NH2- and NH-covered beta-phase Si3N4(0001) (6.0 and 6.0 per nm², respectively), surface N atom (bonded to H and Si, and to B of the adsorbate; donating an H bond to N; level with the adsorbate-free surface's top heavy atom) beside the adsorbed product of the step N-BCl2* + NH3 → N-BCl(NH2)* + HCl (earlier: BCl3 binds at N-H and loses Cl as HCl), areal coverage of 0.67 per square nanometer | r2SCAN on r2SCAN+rVV10 geometries (remark: the product may have lower forms) | ground-state QTAIM charge of N -2.00 e | final-state Bader charge of N, including the core-hole charge -1.60 e